Calculated properties

Within ωB97M-V/SMD//B3LYP-D4, HCl-induced splitting of GaCl2(H2O)-AsH2 (GaAs model cluster) at its Ga–As bond under aqueous conditions (3 further explicit waters, etchant at 1 mol/L, its parts already together, an alternative to the lowest path found, a path on which the metal first binds the new group) (remark: this method missed its lab check; the vibrations don't confirm a saddle; the metal has fewer neighbors than in many solids, so may react far more easily than its film; the metal may hold too few waters; ωB97M-V's barriers on metals are below measured ones) is found to have a ΔG‡(25 °C, largest rise from reactants or any earlier minimum) of 43.1 kJ mol⁻¹.
Within LC-ωPBE-D3(BJ)/SMD//B3LYP-D4, the aqueous cleavage of the Si-O bond of Si(OSiH3)2(OH)-OH (a cluster model of SiO2) by F⁻ (3 further explicit waters, etchant at 1 mol/L, an alternative to the lowest path found, associative path) (remark: this method missed its lab check) is found to have a ΔG‡(25 °C, largest rise from reactants or any earlier minimum) of 98.5 kJ mol⁻¹.
the aqueous cleavage of the Si-C bond of Si(OH)3-CH2Cl (a cluster model of a low-k film, as made or after a plasma) by acid hydrolysis with H3O⁺ (3 further explicit waters, etchant at 1 mol/L, an alternative to the lowest path found, associative path) was studied in ωB97M-V/C-PCM//B3LYP-D4 (remark: this method missed its lab check; probably too high, as the hydronium must stay beside the bond), where its ΔG‡(25 °C, largest rise from reactants or any earlier minimum) equals 202.3 kJ mol⁻¹.
aqueous-phase Si–F bond scission in Si(OH)F2-F by water (aided by HF) (3 further explicit waters, etchant at 1 mol/L, an alternative to the lowest path found, associative path) was studied in ωB97M-V/C-PCM//B3LYP-D4 (remark: this method missed its lab check), where its ΔG‡(25 °C, largest rise from reactants or any earlier minimum) equals 66.7 kJ mol⁻¹.
the aqueous cleavage of the Si-H bond of Si-H at a corner of a ten-atom cage cut from silicon and capped with H, as on a (111) face (a cluster model of silicon) by HF (3 further explicit waters, etchant at 1 mol/L, direct path with no adduct) was studied in ωB97M-V/SMD//B3LYP-D4 (remark: this method missed its lab check), where its ΔG‡(25 °C, largest rise from reactants or any earlier minimum) equals 127.8 kJ mol⁻¹, its log₁₀(k_TST/s⁻¹) per bond (25 °C, [etchant] = 1 M) equals -9.6 and its base-10 logarithm of the second-order rate constant per bond in L/(mol·s) from the Eyring equation at 25 °C and infinite dilution equals -9.6.
Within r2SCAN-D4/SMD//B3LYP-D4, Si–Ge bond cleavage in SiH2(OH)-GeH3 (a cluster model of SiGe) by F⁻ in aqueous solution (3 further explicit waters, etchant at 1 mol/L, associative path) (remark: this method missed its lab check; rough, as its top isn't a saddle; ωB97M-V's barriers for Ge and SiGe are far above those from measured etch rates) is found to have a ΔG‡(25 °C, largest rise from reactants or any earlier minimum) of 43.8 kJ mol⁻¹ and a log₁₀(k_TST/s⁻¹) per bond (25 °C, [etchant] = 1 M) of 5.1.
Within LC-ωPBE-D3(BJ)/SMD//B3LYP-D4, the breaking of the Si-O bond in a cluster model of SiO2, Si(OH)3-OSi(OH)3, on reaction with HF2⁻ in the aqueous phase (4 further explicit waters, etchant at 1 mol/L, associative path) (remark: this method missed its lab check) is found to have a ΔG‡(25 °C, largest rise from reactants or any earlier minimum) of 44.6 kJ mol⁻¹ and a log₁₀(k_TST/s⁻¹) per bond (25 °C, [etchant] = 1 M) of 5.0.
the aqueous cleavage of the Si-C bond of SiF-CH2 at a corner of the cage Si4(CH2)6, whose other corners bear H (a cluster model of SiC) by OH⁻ (3 further explicit waters, etchant at 1 mol/L, associative path) was studied in LC-ωPBE-D3(BJ)/SMD//B3LYP-D4 (remark: this method missed its lab check), where its ΔG‡(25 °C, largest rise from reactants or any earlier minimum) equals 136.7 kJ mol⁻¹ and its log₁₀(k_TST/s⁻¹) per bond (25 °C, [etchant] = 1 M) equals -11.2.
Within PBE0-D3(BJ)/SMD//B3LYP-D4, the reaction of Si(OSiH3)2Cl–OSiH3 (model compound for SiO2) with HF and the H3O⁺ ion that cleaves the Si–O linkage in water (3 further explicit waters, etchant at 1 mol/L, its parts already together, associative path) (remark: this method missed its lab check) is found to have a ΔG‡(25 °C, largest rise from reactants or any earlier minimum) of 76.9 kJ mol⁻¹ and a log10 k (Eyring, per bond, k in s⁻¹, 25 °C, 1 M preassociated etchant) of -0.7.
Within ωB97M-V/SMD//B3LYP-D4, N(CH3)4⁺-assisted Si–O cleavage by aqueous OH⁻ in the Si(OH)2F-OSiH3 model of SiO2 (3 further explicit waters, etchant at 1 mol/L, its parts already together, an alternative to the lowest path found, associative path) (remark: this method missed its lab check) is found to have a ΔG‡(25 °C, largest rise from reactants or any earlier minimum) of 59.4 kJ mol⁻¹.
the Ge-Si bond-breaking step in wet etching of SiGe (modeled by the GeH3-SiH3 cluster) by liquid water (3 further explicit waters, in pure water, direct path with no adduct) was studied in DLPNO-CCSD(T)/CBS//B3LYP-D4 plus ωB97M-V/SMD solvation (remark: this method missed its lab check; ωB97M-V's barriers for Ge and SiGe are far above those from measured etch rates), where its ΔG‡(25 °C, largest rise from reactants or any earlier minimum) equals 213.7 kJ mol⁻¹ and its common logarithm of the transition-state theory (TST) rate per bond per second in pure water at 25 °C equals -24.6.
HCl-induced splitting of InCl2(H2O)-SbH2 (InSb model cluster) at its In–Sb bond under aqueous conditions (3 further explicit waters, etchant at 1 mol/L, its parts already together, a path on which the metal first binds the new group) was studied in r2SCAN-D4/SMD//B3LYP-D4 (remark: this method missed its lab check; the metal has fewer neighbors than in many solids, so may react far more easily than its film; the metal may hold too few waters; ωB97M-V's barriers on metals are below measured ones), where its ΔG‡(25 °C, largest rise from reactants or any earlier minimum) equals 78.2 kJ mol⁻¹ and its log10 k (Eyring, per bond, k in s⁻¹, 25 °C, 1 M preassociated etchant) equals -0.9.